Calculated properties

r2SCAN and r2SCAN+rVV10 gives C9H20Br5N (space group I-4) a static dielectric constant of 4.6.